Simulation summary

According to BEEF-vdW, hexagonal ScTi₃N₄ in #194 has a theoretical band gap of 0.0 eV.
According to HSE06 hybrid DFT, monoclinic ordered In₁.₅Ga₁.₅Al₂P₃Bi₂ in #8 has a theoretical band gap of 0.0 eV.